OsAgO4 [I-4] was studied in HSE06, where its magnetic moment per atom equals 0.17 μ_B/atom.